We ran r²SCAN on RuSn2 (space group I4/mcm) and found that its mean density of states in a window of roughly ±0.4 eV centred on E_F is 0.628 states/eV per atom, its G_Hill is 68.55 GPa, its modulus of elasticity (Hill average) is 175.5 GPa, its elastic stiffness constant C11 is 232.7 GPa, its elastic stiffness constant C12 is 86.27 GPa and its elastic stiffness constant C13 is 85.56 GPa.

We ran r2SCAN-L on ZrMo4Se10 (space group #164) and found that its mean density of states in a window of roughly ±0.4 eV centred on E_F is 0.601 states/eV per atom.

When Ta4Al2CN (space group #149) is calculated with r²SCAN, the mean density of states in a window of roughly ±0.4 eV centred on E_F is 0.333 states/eV per atom and the total energy with respect to the P-3m1-ordered phase is 6.250 meV per atom.

We ran optPBE-vdW on Ni5Al3 (space group #156) (spin polarisation off) and found that its mean density of states in a window of roughly ±0.4 eV centred on E_F is 1.306 states/eV per atom and its total energy relative to the FM-initialised calculation is 13.86 meV per Ni atom.

We ran PBEsol on MnCo2Pt9 (space group #123) and found that its mean density of states in a window of roughly ±0.4 eV centred on E_F is 1.173 states/eV per atom, its spin polarization near the Fermi level is -29.97 %, its G_Hill is 105.8 GPa, its modulus of elasticity (Hill average) is 279.4 GPa, its elastic stiffness constant C11 is 360.3 GPa and its elastic stiffness constant C12 is 207.3 GPa.

When In3S4 (space group #227) (+1% strain applied along the [001] axis) is calculated with LDA, the mean density of states in a window of roughly ±0.4 eV centred on E_F is 0.332 states/eV per atom.

When MnFe2Pd2Ni7 (space group #25) ((001) biaxial strain, ε = +3%) is calculated with PBEsol, the mean density of states in a window of roughly ±0.4 eV centred on E_F is 0.888 states/eV per atom, the spin polarization near the Fermi level is -42.58 %, the maximum site-projected spin moment is 3.395 μ_B, the strain-induced change in total energy is 14.40 meV per atom and the average in-plane normal stress (+ tensile, − compressive) is 6.274 GPa.

When CaRhAs (space group #198) (at a pressure of 4 GPa) is calculated with SCAN, the mean density of states in a window of roughly ±0.4 eV centred on E_F is 0.299 states/eV per atom.